Crystal & Space group & Case & Functional & Total spin magnetic moment of the cell [μ_B] & max. atomic spin moment ms [μ_B] \\
\hline
SrB2PtO6 & R-3, No. 148 & Zn-for-B substitution, 1 out of 8 & LMBJ & 1 & 0.209 \\